{"formula": "interstitial O at the interfaces of SiO2 with both polar surfaces of 4H-SiC", "case": "3.9 Å from interface 2 on the amorphous SiO2 side, C face (000-1) of 4H-SiC, q = 0: 2 Si bonds, q = -2: 2 Si bonds", "xc": "r2SCAN", "remark": "one site in one model; includes a wider rearrangement of the stack; its rebonding leaves an atom further out short of a bond; the defect moves or rebonds away from this site; not converged with the cell's size; its depth differs with its charge; the same calculation in HSE06 missed its lab check", "thermodynamic charge-state transition energy (-1/-2) measured from the valence band top of 4H-SiC [eV]": 0.01}